Simulation summary

Calculations on the (11-20) surface plane of AlAg [P-6m2] (8.9 Å film) with PBE+D3(BJ) yield a workfunction of 4.1 eV.
Calculations on the (100) surface plane of NiCo2Si6 [Immm] (5.7 Å film) with DFT (PBEsol) yield a workfunction of 4.9 eV.
Calculations on the (110) surface of HfZr2Ti2N5 [I4/mmm] (4.5 Å film) with DFT (PBE) yield a workfunction of 2.6 eV.
Calculations on the (100) surface plane of FeCo [Cmmm] (8.4 Å film) with DFT (PBEsol) yield a workfunction of 4.2 eV.
With DFT (PBE), we obtain for the (11-20) surface plane of ordered Ta0.25Nb0.75N [P-6m2] (7.4 Å film) a workfunction of 4.0 eV.
With DFT (PBEsol), we obtain for the (100) surface plane of Mn2CaGe2 [I4/mmm] (5.9 Å film) a workfunction of 3.8 eV.
Calculations on a sheet of TaMoS2Se2 [Pm] (1 layer) with rev-vdW-DF2 yield a workfunction of 5.9 eV.
With DFT (PBE), we obtain for the (11-20) surface plane of CuTa [R-3m] (5.6 Å film) a workfunction of 3.7 eV.
Calculations on the (001) surface plane of rutile VO2 (7.1 Å film) with DFT-LDA yield a workfunction of 5.1 eV. When VO2 (P21/c) is measured, the work function is 4.81 eV.
With WC, we obtain for the (100) surface plane of C54 TiGe2 [Fddd] (5.1 Å film) a workfunction of 4.7 eV.
With rev-vdW-DF2, we obtain for the (001) surface plane of ε-FeSi (11.2 Å film) (remark: doubtful) a workfunction of 4.8 eV.
Calculations on the (100) surface of FeGa3 [P42/mnm] (15.4 Å film) with DFT (PBEsol) (remark: doubtful) yield a workfunction of 4.3 eV.
With HSEsol, we obtain for a (10-10) surface slab of WN (about 8 Å thick) (remark: doubtful: this k-mesh is coarse for a metal) a workfunction of 4.5 eV.
Calculations on a 2D form of CoSBr [Pmmn] (1 layer) with WC yield a workfunction of 5.6 eV.
With DFT (PBEsol), we obtain for the (100) surface plane of Pd2LaSb2 [P4/nmm] (9.3 Å film) a workfunction of 4.2 eV.
With DFT-LDA, we obtain for the (10-10) surface plane of ZrN [P63/mmc] (5.5 Å film) a workfunction of 3.7 eV. In the lab, ZrN (Fm-3m) shows a work function of 3.9 eV.